We ran Hartree-Fock on Mg4Cd4S7Se (P3m1, No. 156) and found that its theoretical direct band gap is 9.219 eV.

When C4H12AgN2O6 (C2/c, No. 15) is calculated with TM, the DOS within ~0.4 eV of EF is 0.109 states/eV per atom.